At the rev-vdW-DF2 level, Ni adatom on Si-terminated NiSi2(111) at an Ni precoverage of 15.6 nm⁻² (1.15 nm² cell) shows a shortest bond from adsorbate Ni to surface Ni of 2.30 Å and a shortest bond from adsorbate Ni to surface Si of 2.69 Å. At the rev-vdW-DF2 level, Ni(PF3)4 adsorbed on the Ni/Si-terminated (111) surface of NiSi precovered with Ni at 7.8 nm⁻² (1.54 nm² cell) (remark: an adsorbed state may be short-lived) shows a shortest bond from adsorbate Ni to surface Ni of 2.63 Å, a shortest bond from adsorbate P to surface Ni of 2.13 Å, a longest Ni-P bond length within the adsorbate of 2.46 Å and a longest F-P bond length within the adsorbate of 1.63 Å.